DFT results

| formula | method | remark | thermodynamic threshold energy at 0 K [eV] |
|---|---|---|---|
| gas-phase ion-pair formation e⁻ + AlMeI → AlMe⁺ + I⁻ + e⁻ | ωB97M-V//ωB97X-D3(BJ) | not checked against measurements | 6.78 |
| the gas-phase dissociative ionization e⁻ + HfCp2(OH) → HfCp2 + OH⁺ + 2 e⁻ | B2GP-PLYP-D3(BJ)//ωB97X-D3(BJ) | not checked against measurements; a ground state's spin is unsure | 18.49 |
| gas-phase electron-impact dissociative ionization e + SiF₃(SH) → SiF₃⁺ + SH + 2e | ωB97M-V//ωB97X-D3(BJ) | not checked against measurements | 13.20 |
| reaction AuF₃(g) + e⁻ → AuF₂⁺(g) + F⁻(g) + e⁻ | CCSD(T)//ωB97X-D3(BJ) | not checked against measurements | 10.63 |
| the gas-phase dissociative electron attachment e⁻ + MoF4Cl2 → MoF4Cl + Cl⁻ | ωB97M-V//ωB97X-D3(BJ) | not checked against measurements | -2.05 |
| reaction AgCl(NH₃)(g) + e⁻ → AgCl⁻(g) + NH₃⁺(g) + e⁻ | r2SCAN-D4//ωB97X-D3(BJ) | not checked against measurements | 9.63 |
| dissociative ionization of gaseous Y(SiH₃)₃ by electron impact to give Y(SiH₃)₂ + SiH₃⁺ + 2 e⁻ | PBE0-D3(BJ)//ωB97X-D3(BJ) | not checked against measurements | 10.60 |
| the gas-phase ion-pair formation e⁻ + MoO2FCl → MoO2Cl⁺ + F⁻ + e⁻ | CCSD(T)//ωB97X-D3(BJ) | not checked against measurements; some of this molecule's thresholds have a large triples correction | 11.49 |